tetragonal TiIn (P4/mmm) | DFT-LDA (remark: doubtful: it includes the strain energy of another functional's geometry) | formation energy -0.2 eV/atom